First-principles data

## Pt/Os(0001) (single adatom, B step, triangular microfacet)
DFT-PBEsol results
remark: the same calculation in r2SCAN+rVV10 missed its lab check on barriers
terrace hopping barrier, upper terrace: 0.391 eV
energy barrier for hops parallel to the step, at its lower edge: 0.788 eV
E_a for step descent by hopping (initial state at the upper step edge): 0.316 eV
additional step-edge barrier for hopping down, taken as descent saddle energy minus terrace saddle energy: -0.178 eV

## single Pd atom adsorbed at a close-packed step of Mo(110)
r²SCAN+rVV10 results
remark: this method missed its lab check on barriers; the slab's magnetism may be an artefact
terrace hopping barrier, upper terrace: 0.476 eV
energy barrier for hops parallel to the step, at its lower edge: 0.337 eV
E_a for step descent by hopping (initial state at the upper step edge): 0.803 eV
additional step-edge barrier for hopping down, taken as descent saddle energy minus terrace saddle energy: 0.497 eV
downhill exchange barrier at the step, from the upper edge: 1.088 eV
Ehrlich-Schwoebel (ES) barrier, exchange mechanism, as descent saddle minus terrace saddle: 0.782 eV

## Rh/Au(111) (single adatom, B step, triangular microfacet)
DFT-PBEsol results
remark: the same calculation in r2SCAN+rVV10 missed its lab check on barriers; the adatom is metastable, as it's lower once it enters or rearranges the surface; functionals disagree on its spin
terrace hopping barrier, upper terrace: 0.139 eV
energy barrier for hops parallel to the step, at its lower edge: 0.602 eV
E_a for step descent by hopping (initial state at the upper step edge): 0.809 eV
additional step-edge barrier for hopping down, taken as descent saddle energy minus terrace saddle energy: 0.513 eV
downhill exchange barrier at the step, from the upper edge: 0.167 eV
Ehrlich-Schwoebel (ES) barrier, exchange mechanism, as descent saddle minus terrace saddle: -0.129 eV

## a single Ti adatom at an A step (with a square microfacet) of Cu(111)
DFT-PBEsol results
remark: the same calculation in r2SCAN+rVV10 missed its lab check on barriers; the adatom is metastable, as it's lower once it enters or rearranges the surface
terrace hopping barrier, upper terrace: 0.006 eV
energy barrier for hops parallel to the step, at its lower edge: 0.237 eV
E_a for step descent by hopping (initial state at the upper step edge): 0.953 eV
additional step-edge barrier for hopping down, taken as descent saddle energy minus terrace saddle energy: 0.947 eV
downhill exchange barrier at the step, from the upper edge: 0.287 eV
Ehrlich-Schwoebel (ES) barrier, exchange mechanism, as descent saddle minus terrace saddle: 0.280 eV

## Al/Pd(111) (single adatom, B step, triangular microfacet)
r²SCAN+rVV10 results
remark: this method missed its lab check on barriers; the adatom is metastable, as it's lower once it enters or rearranges the surface; the slab's magnetism may be an artefact
terrace hopping barrier, upper terrace: 0.175 eV
energy barrier for hops parallel to the step, at its lower edge: 0.327 eV
E_a for step descent by hopping (initial state at the upper step edge): 0.624 eV
additional step-edge barrier for hopping down, taken as descent saddle energy minus terrace saddle energy: 0.489 eV
downhill exchange barrier at the step, from the upper edge: 0.100 eV
Ehrlich-Schwoebel (ES) barrier, exchange mechanism, as descent saddle minus terrace saddle: -0.036 eV

## single Pd adatom at an A step (with a square microfacet) of Ti(0001)
RPBE results
remark: the same calculation in r2SCAN+rVV10 missed its lab check on barriers
terrace hopping barrier, upper terrace: 0.188 eV
energy barrier for hops parallel to the step, at its lower edge: 0.256 eV
E_a for step descent by hopping (initial state at the upper step edge): 1.021 eV
additional step-edge barrier for hopping down, taken as descent saddle energy minus terrace saddle energy: 0.817 eV
downhill exchange barrier at the step, from the upper edge: 0.632 eV
Ehrlich-Schwoebel (ES) barrier, exchange mechanism, as descent saddle minus terrace saddle: 0.429 eV

## a single Au adatom at an A step (with a square microfacet) of Ag(111)
r²SCAN+rVV10 results
remark: this method missed its lab check on barriers
terrace hopping barrier, upper terrace: 0.080 eV
energy barrier for hops parallel to the step, at its lower edge: 0.356 eV
E_a for step descent by hopping (initial state at the upper step edge): 0.427 eV
additional step-edge barrier for hopping down, taken as descent saddle energy minus terrace saddle energy: 0.319 eV
downhill exchange barrier at the step, from the upper edge: 0.199 eV
Ehrlich-Schwoebel (ES) barrier, exchange mechanism, as descent saddle minus terrace saddle: 0.091 eV

## single Au atom adsorbed at a close-packed step of Nb(110)
r²SCAN+rVV10 results
remark: this method missed its lab check on barriers; the program warned about an electronic state; the slab's magnetism may be an artefact
terrace hopping barrier, upper terrace: 0.388 eV
energy barrier for hops parallel to the step, at its lower edge: 0.404 eV
E_a for step descent by hopping (initial state at the upper step edge): 0.477 eV
additional step-edge barrier for hopping down, taken as descent saddle energy minus terrace saddle energy: 0.269 eV
downhill exchange barrier at the step, from the upper edge: 0.759 eV
Ehrlich-Schwoebel (ES) barrier, exchange mechanism, as descent saddle minus terrace saddle: 0.551 eV

## a single Au adatom at a close-packed step of fcc Co(100)
RPBE results
remark: the same calculation in r2SCAN+rVV10 missed its lab check on barriers
terrace hopping barrier, upper terrace: 0.348 eV
energy barrier for hops parallel to the step, at its lower edge: 0.161 eV
E_a for step descent by hopping (initial state at the upper step edge): 0.485 eV
additional step-edge barrier for hopping down, taken as descent saddle energy minus terrace saddle energy: 0.100 eV
downhill exchange barrier at the step, from the upper edge: 0.975 eV
Ehrlich-Schwoebel (ES) barrier, exchange mechanism, as descent saddle minus terrace saddle: 0.590 eV

## single Ir atom adsorbed at a close-packed step of Ni(100)
r²SCAN+rVV10 results
remark: this method missed its lab check on barriers; the adatom is metastable, as it's lower once it enters or rearranges the surface
terrace hopping barrier, upper terrace: 1.173 eV
energy barrier for hops parallel to the step, at its lower edge: 0.638 eV
E_a for step descent by hopping (initial state at the upper step edge): 1.779 eV
additional step-edge barrier for hopping down, taken as descent saddle energy minus terrace saddle energy: 0.767 eV
downhill exchange barrier at the step, from the upper edge: 0.743 eV
Ehrlich-Schwoebel (ES) barrier, exchange mechanism, as descent saddle minus terrace saddle: -0.270 eV

## Ni/Al(111) (single adatom, B step, triangular microfacet)
r²SCAN+rVV10 results
remark: this method missed its lab check on barriers; the adatom is metastable, as it's lower once it enters or rearranges the surface
terrace hopping barrier, upper terrace: 0.136 eV
energy barrier for hops parallel to the step, at its lower edge: 0.559 eV
E_a for step descent by hopping (initial state at the upper step edge): 0.540 eV
additional step-edge barrier for hopping down, taken as descent saddle energy minus terrace saddle energy: 0.461 eV
downhill exchange barrier at the step, from the upper edge: 0.018 eV
Ehrlich-Schwoebel (ES) barrier, exchange mechanism, as descent saddle minus terrace saddle: -0.061 eV